Computed values

Task: estimate the r2SCAN+rVV10 result for C6H12MgO14P2 (space group P-1).
Answer: C45 -3.5 GPa, C46 -2.6 GPa and C56 5.7 GPa

Q: What does r2SCAN give for potassium tetrafluoropalladate(II) (space group C2/m)?
A: The C44 is 14.6 GPa, the C55 is 12.6 GPa, the C66 is 11.4 GPa, the C15 is 9.1 GPa, the C25 is 1.2 GPa and the C35 is 4.5 GPa.

Q: What does r2SCAN give for CuMgY (space group C2/m)?
A: The C44 is 49.2 GPa, the C55 is 29.4 GPa, the C66 is 28.2 GPa, the C15 is 1.9 GPa, the C25 is -4.6 GPa and the C35 is 6.4 GPa.

Q: What does r2SCAN+U give for InVO5P (space group P-1)?
A: The C24 is 10.4 GPa, the C25 is 0.2 GPa, the C26 is -11.4 GPa, the C34 is 22.5 GPa, the C35 is 1.5 GPa and the C36 is 12.9 GPa.

Q: What does r2SCAN give for cryolite-type sodium hexafluorogallate?
A: The C44 is 30.2 GPa, the C55 is 23.7 GPa, the C66 is 32.2 GPa, the C15 is -1.7 GPa, the C25 is -5.2 GPa and the C35 is 9.6 GPa.

Task: estimate the r2SCAN result for Al4ZnMg (space group Cmc21).
Answer: C11 110 GPa, C12 59.5 GPa, C13 65.5 GPa, C22 105 GPa, C23 60.5 GPa and C33 108 GPa

Q: What does r2SCAN give for PdIrZr3 (space group Cmcm)?
A: The C44 is 39.5 GPa, the C55 is 39.4 GPa and the C66 is 36.7 GPa.

Task: estimate the r2SCAN+U result for WMnO3F2 (space group Cmcm).
Answer: C44 74.2 GPa, C55 39.3 GPa and C66 35.3 GPa